Simulation summary

Task: estimate the r2SCAN+rVV10 result for the (001) surface of CsNaF2 (Pnma).
Answer: γ_surf 0.32 J/m2

Q: What does r2SCAN+rVV10 give for Cl29Hf24Rb5 (C2/m, No. 12)?
A: The ΔHf is -1.62 eV atom⁻¹.

Q: What does r²SCAN give for RbF·H2O (Pmma)?
A: The cell volume per atom is 14.6 Å3/atom.

Q: What does r2SCAN+rVV10 give for F2O4SnTe (P21, No. 4) (without spin polarization)?
A: The calculated energy gap is 2.07 eV.

Task: estimate the G0W0 with the Bethe-Salpeter equation (from r2SCAN) result for Ca3CdO4 (Pm-3m, No. 221).
Answer: G0W0-BSE energy of the first direct exciton 3.73 eV and calculated exciton binding energy Eb accounted for in the optical band gap 0.21 eV

Q: What does r2SCAN+rVV10 give for PbSiO3 (C2/c)?
A: The magnetization M is 0.00 μB/atom.

Q: What does r2SCANh give for Zn16SnSi15N32 (P1)?
A: The calculated band gap with SOC is 4.40 eV, the volumetric mass density is 5.07 g/cc and the energy above the convex hull of competing phases is 12 meV atom⁻¹.

Q: What does r²SCAN give for GeSc2Se(10-17) surface (R-3m, No. 166)?
A: The γ_surf is 0.92 J/m2.

Q: What does HSE06 give for α-tellurium dioxide?
A: The min[E_CB2(k) − E_CB1(k)] for k near the CBM (HSE06, up to 5 eV) is 0.42 eV.

Q: What does r2SCAN+rVV10 give for Si2SrTe6Y (R3, No. 146)?
A: The ΔHf is -0.79 eV atom⁻¹.

Task: estimate the learned potential, on a structure that it relaxed and DFT didn't result for Al4GaGeRu4(100) surface (Pmma, No. 51).
Answer: MLIP adsorption energy of H (MLIP-relaxed structure, no DFT relaxation) -0.64 eV, CO adsorption energy E_ads by machine-learned force field (MLFF-optimised geometry, not re-optimised with DFT) -2.13 eV and adsorption energy difference (H minus CO) from a machine-learning interatomic potential at its own optimized geometry without DFT reoptimization 1.49 eV

Task: estimate the r²SCAN result for Ge6In14S28Se (P-1, No. 2).
Answer: ΔHf -0.53 eV atom⁻¹

Q: What does r2SCAN+rVV10 give for AgCuIn2Te4(110) surface (I-42m, No. 121) (remark: may be polar)?
A: The γ_surf is 0.54 J/m2.

Task: estimate the r²SCAN result for CuPt(331) surface (Fd-3m, No. 227).
Answer: γ_surf 1.88 J/m2

Task: estimate the r²SCAN result for C4N2O2Zr7 (P-3m1, No. 164).
Answer: cell volume per atom 13.2 Å3/atom

Task: estimate the the study of a defect (r2SCAN+rVV10, against HSE06's band edges) result for a Sb atom occupying a Te lattice site (Sb(Te)) in LiNaTe (Pnma, No. 62).
Answer: E_f(defect) at EF = (EV + EC)/2 for the most favorable chemical potentials 0.28 eV